DFT results

- cubic carbon (C) (Fd$\bar{3}$m), lithium interstitial defect, neutral charge state with 1 unpaired electron: GGA-PBEsol (remark: from a small supercell, whose images affect the defect strongly) on-site force constant of Li (softest direction) 22.6 eV/Å², on-site force constant of Li (intermediate direction) 23.4 eV/Å², on-site force constant of Li (stiffest direction) 33.3 eV/Å²